KCu2AsO4 (I222, No. 23) by GGA-PBEsol => lowest optical phonon frequency at Γ (imaginary shown as negative) 67.00 cm-1
CeRu2BP (Cmcm) by GGA-PBEsol => lowest optical phonon frequency at Γ (imaginary shown as negative) 103.0 cm-1
TaTiW2Co8 (P3m1) by PET-OMat-S (machine-learned potential) => lowest optical phonon frequency at Γ (imaginary shown as negative) -40.50 cm-1
Ni3Ag2Al (C2/m, No. 12) by EAM (force field) => lowest optical phonon frequency at Γ (imaginary shown as negative) 86.06 cm-1
HfZr3Pb2As2 (P3m1, No. 156) by HSE => lowest optical phonon frequency at Γ (imaginary shown as negative) 54.84 cm-1
Pb5ZnSe5Te (P3, No. 143) by PET-OMat-S (machine-learned potential) => lowest optical phonon frequency at Γ (imaginary shown as negative) 31.74 cm-1
C7H3F2Sb (P21/m) by rVV10 => lowest optical phonon frequency at Γ (imaginary shown as negative) -34.54 cm-1
titanium disulfide, nanosheet by GFN1-xTB (tight binding) => lowest optical phonon frequency at Γ (imaginary shown as negative) 193.9 cm-1
TiCoCuZn (F-43m, No. 216) by GGA-PBEsol => lowest optical phonon frequency at Γ (imaginary shown as negative) 152.5 cm-1
Cs2PbHgCl6 (Fm-3m, No. 225) by PET-MAD-S 1.6+D3(BJ) (machine-learned potential) => lowest optical phonon frequency at Γ (imaginary shown as negative) -50.22 cm-1
ordered Ga0.5Al0.5As (P-4m2, No. 115), applied [100]–[001] shear of +1.8% by GGA-PBEsol => lowest optical phonon frequency at Γ (imaginary shown as negative) 69.14 cm-1
Fe3PtNi4 (C2/m, No. 12) by PET-OMat-S (machine-learned potential) => lowest optical phonon frequency at Γ (imaginary shown as negative) 110.3 cm-1